Simulation summary

Formula  Symmetry  Case  Theory  Remark  Result  experimental value
orthorhombic TaW2Cr  Imm2  -  HSEsol  -  D(E) averaged from about 0.2 eV below to about 0.2 eV above EF 0.311 states/eV per atom; mean carrier speed at the Fermi energy 7.886 10⁵ m/s  -
trigonal FrRbAg2Te2  P-3m1  -  rev-vdW-DF2  -  volume per atom 36 Å3/atom  -
cubic AuAgIn  F-43m  -  BEEF-vdW  -  ΔEf 0.0 eV/atom  -
hcp argon  -  -  HSE06+D3  without LO-TO splitting  top zone-centre optical mode 63 1/cm  -
hexagonal Pt3Rh  P-6m2  -  PBEsol  -  ρλ figure of merit for basal-plane transport 4.335 10⁻¹⁶ Ω m²; ρ0 × λ (∥ c) 6.439 10⁻¹⁶ Ω m²  -
27R-SiC  R3m  +2% uniaxial strain along [0001]  r2SCAN  -  unit cell dimension a 3.074 angstrom; lattice constant c 69.36 angstrom; ρ 3.168 g/cm^3; nearest-neighbor distance averaged over all atoms 1.889 angstrom; shortest bond length from Si to its first coordination sphere 1.888 angstrom; largest Si–ligand distance in the first coordination shell 1.924 angstrom  unstrained SiC (27R, R3m): a = 3.08, c = 68 Å, density 3.21 g/cm³
monoclinic ordered Mg0.5Cd0.5SnO3  Pm  -  PBEsol  -  effective mass of electrons 0.26 mₑ  -
Ti3Cu4Si2  P-62m  -  MACE-MPA-0 (machine-learned potential)  without LO-TO splitting  top zone-centre optical mode 339 1/cm  -
tetragonal ZnAl2SnN4  I-4  -  revPBE0  -  calculated Eg 3.7 eV  -
tetragonal MoV4  I4/m  -  PBEsol+DMFT  -  calculated Eg 0.0 eV  -
rhombohedral CaAl2TiO6  R-3  -  DD-r²SCANH  -  calculated direct gap Eg,dir 6.741 eV  -
tetragonal ordered Zr1.5Hf0.5Cu  P4/mmm  -  PBEsol  -  ΔEf -0.1 eV/atom  -
rhombohedral CsYSeTe  R3m  -  PBEsol  -  hole conductivity effective mass (directional harmonic mean) 0.366 mₑ; VRH shear modulus G 20.08 GPa; E_VRH 50.30 GPa; elastic modulus C11 59.63 GPa; elastic modulus C12 17.02 GPa  -
orthorhombic Ta5Pt3  Cmmm  -  r2SCAN  -  volume per atom 17 Å3/atom  -
tetragonal SrMg2Y  P4/mmm  -  r2SCAN  -  volume per atom 32 Å3/atom  -
tetragonal Ti2RuZn  P4/mmm  uniaxial strain ε = -2% along [001]  SCAN  -  D(E) averaged from about 0.2 eV below to about 0.2 eV above EF 0.381 states/eV per atom; mean carrier speed at the Fermi energy 3.370 10⁵ m/s  -